First-principles data

incoming I atom adsorbed on Ru(0001) with 2.9 PF<sub>3</sub> per nm² already on the surface (1.02 nm² cell) was studied in rev-vdW-DF2, where its smallest bond length between I of the adsorbate and Ru of the surface equals 2.71 Å.